trigonal SnSi3 (#164) ((10-10)-plane biaxial strain: -1.5%, cell clamped out of plane) was studied in GFN1-xTB (tight binding), where its strain energy per atom equals 6.303 meV atom⁻¹ and its average in-plane stress (tensile positive) equals -2.894 GPa.
Au (Fm-3m) (+4.5% biaxial strain in the (001) plane, other dimensions held) was studied in SevenNet-0 (machine-learned potential), where its strain energy per atom equals 52.56 meV atom⁻¹ and its average in-plane stress (tensile positive) equals 9.110 GPa.
monoclinic Ge5Si3 (#8) (uniaxial strain ε = -3% along [010]) was studied in SevenNet-0 (machine-learned potential), where its strain energy per atom equals 4.843 meV atom⁻¹ and its uniaxial stress (tension positive) equals -2.300 GPa.
Within DFT (PBEsol), monoclinic BaSrTi2O6 (#6) (-1.6% biaxial strain parallel to (100)) is found to have a strain energy per atom of 4.682 meV atom⁻¹ and an average in-plane stress (tensile positive) of -4.096 GPa.
Within MACE-MPA-0 (machine-learned potential), CaF2-type CoSi2 ((001)-plane biaxial strain: +1.6%, cell clamped out of plane) is found to have a strain energy per atom of 8.023 meV atom⁻¹ and an average in-plane stress (tensile positive) of 5.897 GPa.
A 2D form of AgInI2 (+1.6% uniaxial strain along the shortest lattice vector) was studied in MACE-MPA-0 (machine-learned potential), where its strain energy per atom equals 0.457 meV atom⁻¹ and its uniaxial membrane stress (negative in compression) equals 0.169 N/m.
Within DFT (r2SCAN), B2 LuIr (Pm-3m) (+1% biaxial strain in the (001) plane, other dimensions held) is found to have a strain energy per atom of 3.627 meV atom⁻¹ and an average in-plane stress (tensile positive) of 3.742 GPa.
Within rigid-ion Morse (force field), MnTiO3-II (-2.25% biaxial strain parallel to (0001)) is found to have a strain energy per atom of 12.94 meV atom⁻¹ and an average in-plane stress (tensile positive) of -8.746 GPa.